First-principles data

According to r2SCAN, BaBe(PO4)F (Cc) (at 300 K) has a lattice thermal conductivity along the a axis of 1.8 W/(m K), a κph ∥ b of 1.7 W/(m K) and a LTC along the c-axis of 2.6 W/(m K).
At the HSE06 with spin–orbit coupling level, hole transport in C8H4O4Sn (C2) (remark: The holes are so heavy that they may hop rather than move in bands, which the calculation assumes) shows a thermopower S with 1e+18 carriers/cm³ at 600 K of 756 uV/K, a thermopower S with 1e+19 carriers/cm³ at 600 K of 557 uV/K, a thermopower S with 1e+20 carriers/cm³ at 600 K of 358 uV/K and a thermopower S with 1e+21 carriers/cm³ at 600 K of 150 uV/K.
At the r2SCAN level, Sr2YGaS5 (Cmc21) shows a static relative permittivity of 12.
According to r2SCAN, Na2YbGeO4 (I-42m) has a mean phonon frequency ⟨ω⟩ for Na atoms of 211 cm⁻¹, a mean phonon frequency ⟨ω⟩ for Yb atoms of 108 cm⁻¹, a mean phonon frequency ⟨ω⟩ for Ge atoms of 280 cm⁻¹ and a mean phonon frequency ⟨ω⟩ for O atoms of 415 cm⁻¹.
According to r2SCAN, Ca2Mg2CuP3 (P63/mmc) (at 300 K) has a median phonon mean free path for heat conduction of 19 nm, a thermal-conductivity-weighted median phonon group velocity of 2.9 km s⁻¹ and a median τ of heat-carrying phonons of 7.0 ps.
At the HSE06 with spin–orbit coupling level, conduction electrons in rock-salt RbBr shows a thermopower S with 1e+18 carriers/cm³ at 900 K of -511 uV/K, a thermopower S with 1e+19 carriers/cm³ at 900 K of -315 uV/K and a thermopower S with 1e+20 carriers/cm³ at 900 K of -138 uV/K.
At the r2SCAN level, Cu2BaF8 (C2) (at 300 kelvin) shows a median phonon mean free path for heat conduction of 6.6 nm, a thermal-conductivity-weighted median phonon group velocity of 1.9 km s⁻¹ and a median τ of heat-carrying phonons of 2.9 ps.
According to PBEsol+U, FeAg3F8 (P1) (remark: signs depend on the cell's orientation) has a piezoelectric charge constant (d11) of -1.6 pC/N, a piezoelectric charge constant (d12) of 1.5 pC/N, a piezoelectric charge constant (d13) of -0.2 pC/N, a piezoelectric charge constant (d14) of -1.6 pC/N, a piezoelectric charge constant (d15) of 0.3 pC/N and a piezoelectric charge constant (d16) of 2.6 pC/N.
According to r2SCAN, In5CoLa (P4/mmm) has a net magnetization of 0.0 μB per atom.
At the r2SCAN level, MnGeO (Imm2) shows a largest phonon frequency in the Brillouin zone of 509 cm⁻¹, a phonon band center of 210 cm⁻¹, a Debye characteristic temperature from the first moment of the phonon spectrum of 402 K, a largest frequency gap in the phonon band structure of 0 cm⁻¹, a ZPE of 39.0 meV per atom and a constant-volume specific heat capacity at 298 K of 0.470 kJ/(kg K).
At the r2SCAN+rVV10 level, PtMnS4 (C2/m) (at 600 kelvin) shows a κL along a in a single 100 nm grain of 3.0 W/(m K), an intragrain lattice thermal conductivity along b for a grain size of 100 nm of 20 W/(m K) and an intragrain lattice thermal conductivity along c for a grain size of 100 nm of 11 W/(m K).
At the r2SCAN level, ZnNdAsO (P4/nmm) (remark: 4f levels left out) shows an E_hull of 0.0 meV per atom and a crystal density of 6.77 g/cc.
At the r2SCAN level, ordered In0.5GaAl0.5O3 (C2/c) shows a closest Ga–O contact distance of 1.82 Å, a closest Al–O contact distance of 1.86 Å and a closest In–O contact distance of 2.10 Å.
At the HSE06 with spin–orbit coupling level, holes in BaAgRhF6 (P312) (remark: The holes are so heavy that they may hop rather than move in bands, which the calculation assumes) shows a thermopower S with 1e+18 carriers/cm³ at 300 K of 849 uV/K, a thermopower S with 1e+19 carriers/cm³ at 300 K of 651 uV/K, a thermopower S with 1e+20 carriers/cm³ at 300 K of 452 uV/K and a thermopower S with 1e+21 carriers/cm³ at 300 K of 252 uV/K.
At the r2SCAN level, Zn2VO7P (Cm) shows an atomic volume of 11 Å3/atom.
According to r2SCAN+U and HSE06, MnBi2CaO6 (R3) has an elastic constant C15 of -19.5 GPa.